* GaSc6InN8 (C2/m): PBEsol electron effective mass 0.27 electron masses
* monoclinic CoSb2 (P2_1/c), uniaxial strain ε = +2.4% along [100]: PBEsol longest distance from Co to its first shell of neighbours 2.587 Å, mean transverse strain -0.639 %
* KCuF2 (P4/mmm): SevenNet-l3i5 (machine-learned potential) (remark: without LO-TO splitting) highest zone-center phonon 320 cm⁻¹
* C (R-3m), +1% strain along [11-20], no Poisson relaxation: rVV10 (remark: without LO-TO splitting) highest zone-center phonon 1540 cm⁻¹; vs observed: unstrained C (diamond, Fd-3m): highest zone-centre phonon = 1332 cm⁻¹ (single crystal, Raman)
* SnSi3C4 (P3m1): PET-OMat-S+D3(BJ) (machine-learned potential) elastic constant C44 124.5 GPa
* BaZn2Ga2 (P4/nmm): PBE lattice constant a 4.520 Å, lattice constant c 11.12 Å, density 5.955 g/cm³, mean distance to the nearest neighbour 2.834 Å
* BiAsSeTe2 (R3m): PET-OMat-S+D3(BJ) (machine-learned potential) bulk modulus 38 GPa
* KNaMn4O8 (Pmmn): PBE+U magnetic moment 1.00 μB per atom